{"formula": "hydrogenation of the surface acac ligand to Hacac* by H2O2*, leaving OOH*, on Rh(111)", "case": "Hacac: acetylacetone (enol), acac: acetylacetonate", "xc": "harmonic transition-state theory on RPBE//rev-vdW-DF2", "remark": "a bond is so stretched that an adsorbate may be little more than its pieces; the path may rise further; only an estimate, as no saddle converged", "log₁₀(k_−1/s⁻¹), reverse step, per site with θ = 1 for each reacting adsorbate, T = 300 °C": 11.5}
{"formula": "reaction HCl* → Cl* + H* on Si-terminated tetragonal MoSi2(112) precovered with 4.8 Si per nm²", "case": "1.24 nm² cell", "xc": "harmonic transition-state theory on rev-vdW-DF2", "remark": "this method missed its lab check on clean surfaces' barriers; an adsorbed state may be short-lived", "log₁₀(k_−1/s⁻¹), reverse step, per site with θ = 1 for each reacting adsorbate, T = 300 °C": -2.0}
{"formula": "the reaction MoCp(NO)* → Mo(NO)* + (Cp)* on Mo(110)", "xc": "harmonic transition-state theory on r²SCAN+rVV10//rev-vdW-DF2", "remark": "the same calculation in rev-vdW-DF2 missed its lab check on barriers; a ligand is bound by another atom than usual; the path may rise further; only an estimate, as no saddle converged", "log₁₀(k_−1/s⁻¹), reverse step, per site with θ = 1 for each reacting adsorbate, T = 300 °C": 6.1}
{"formula": "the reaction Ru(Me-amd)(CO)2* → Ru(Me-amd)(CO)* + CO* on Ru(10-11)", "case": "Me-amd: N,N'-dimethylacetamidinate", "xc": "harmonic transition-state theory on optB88-vdW//rev-vdW-DF2", "remark": "the same calculation in rev-vdW-DF2 missed its lab check on barriers; close to its periodic image, so may depend on the cell's size", "log₁₀(k_−1/s⁻¹), reverse step, per site with θ = 1 for each reacting adsorbate, T = 300 °C": 9.5}
{"formula": "the reaction AlHCl* → AlH* + Cl* on Ir(111)", "xc": "harmonic transition-state theory on optB88-vdW//rev-vdW-DF2", "remark": "the same calculation in rev-vdW-DF2 missed its lab check on barriers; the barrier may be far too high, as the path may not begin at the reactant's lowest pose", "log₁₀(k_−1/s⁻¹), reverse step, per site with θ = 1 for each reacting adsorbate, T = 300 °C": 11.0}
{"formula": "conversion of adsorbed Mo(NH3)Br3 to adsorbed Mo(HBr)(NH2)Br2 on Mo/N-terminated β-Mo2N(001)", "xc": "harmonic transition-state theory on r²SCAN+rVV10//rev-vdW-DF2", "remark": "the same calculation in rev-vdW-DF2 missed its lab check on barriers; the barrier may be far too high, as the path may not begin at the reactant's lowest pose; only an estimate, as no saddle converged", "decadic logarithm of the backward rate coefficient in s⁻¹ at 300 °C": 12.3}
{"formula": "splitting of surface-bound Si3H8 into adsorbed SiH3SiH2SiH2 and one hydrogen adatom on the silicon-terminated (111) face of C54-structure TiSi2 precovered with 8.8 extra silicon atoms per square nanometer", "case": "1.36 nm² cell", "xc": "harmonic transition-state theory on RPBE//rev-vdW-DF2", "log₁₀(k_−1/s⁻¹), reverse step, per site with θ = 1 for each reacting adsorbate, T = 300 °C": -0.1, "log₁₀ of the surface reaction probability per collision from the gas phase at 300 °C": -15.6}
{"formula": "TiHBr3_ads → TiBr3_ads + H_ads on aluminum-terminated Al3Ti(110)", "xc": "harmonic transition-state theory on rev-vdW-DF2", "remark": "this method missed its lab check on barriers; the program warned about an electronic state", "log₁₀(k_−1/s⁻¹), reverse step, per site with θ = 1 for each reacting adsorbate, T = 300 °C": 10.2}
{"formula": "reaction C6H6* → CHCHCHCHCHCH* on Al-terminated γ-TiAl(110)", "xc": "harmonic transition-state theory on RPBE//rev-vdW-DF2", "decadic logarithm of the backward rate coefficient in s⁻¹ at 300 °C": 4.5, "log₁₀ of the surface reaction probability per collision from the gas phase at 300 °C": -24.2}
{"formula": "the reaction Al(CH3)2* + WO2Cl2* → Al(CH3)2Cl* + WO2Cl* on W(110)", "xc": "harmonic transition-state theory on rev-vdW-DF2", "remark": "this method missed its lab check on barriers; only an estimate, as no saddle converged", "log₁₀(k_−1/s⁻¹), reverse step, per site with θ = 1 for each reacting adsorbate, T = 300 °C": 8.5}
{"formula": "the reaction P2* → 2 P* on Si-terminated TaSi2(10-12)", "xc": "harmonic transition-state theory on r²SCAN+rVV10//rev-vdW-DF2", "remark": "the same calculation in rev-vdW-DF2 missed its lab check on barriers", "log₁₀(k_−1/s⁻¹), reverse step, per site with θ = 1 for each reacting adsorbate, T = 300 °C": 5.6}
{"formula": "the reaction SiI3* → SiI2* + I* on Ni-terminated δ-Ni2Si(100) (axes b < a < c)", "xc": "harmonic transition-state theory on optB88-vdW//rev-vdW-DF2", "remark": "the same calculation in rev-vdW-DF2 missed its lab check on barriers; a bond is so stretched that an adsorbate may be little more than its pieces; no saddle was found on the path", "log₁₀(k_−1/s⁻¹), reverse step, per site with θ = 1 for each reacting adsorbate, T = 300 °C": 5.6}
{"formula": "dissociation of adsorbed COH to adsorbed OH and C on the Ru/Si termination of CsCl-type RuSi(110)", "xc": "harmonic transition-state theory on optB88-vdW//rev-vdW-DF2", "remark": "the same calculation in rev-vdW-DF2 missed its lab check on barriers; the surface itself rearranges; a lower minimum than the products' lies just after the saddle", "log₁₀(k_−1/s⁻¹), reverse step, per site with θ = 1 for each reacting adsorbate, T = 300 °C": 0.8}
{"formula": "CH2OH_ads → HCHO_ads + H_ads on silicon-terminated NbSi2(10-12)", "xc": "harmonic transition-state theory on optB88-vdW//rev-vdW-DF2", "remark": "the same calculation in rev-vdW-DF2 missed its lab check on barriers; the surface itself rearranges", "log₁₀(k_−1/s⁻¹), reverse step, per site with θ = 1 for each reacting adsorbate, T = 300 °C": 0.3}
{"formula": "the reaction CpH* → (Cp)* + H* on N/Ti-terminated TiN(100)", "xc": "harmonic transition-state theory on RPBE//rev-vdW-DF2", "log₁₀(k_−1/s⁻¹), reverse step, per site with θ = 1 for each reacting adsorbate, T = 300 °C": 5.4, "log₁₀ of the surface reaction probability per collision from the gas phase at 300 °C": -11.8}
{"formula": "reaction Al(C2H5)(EtCp)* → Al(EtCp)* + C2H5* on Al/Co-terminated CoAl(110)", "xc": "harmonic transition-state theory on optB88-vdW//rev-vdW-DF2", "remark": "the same calculation in rev-vdW-DF2 missed its lab check on barriers", "log₁₀(k_−1/s⁻¹), reverse step, per site with θ = 1 for each reacting adsorbate, T = 300 °C": 1.0}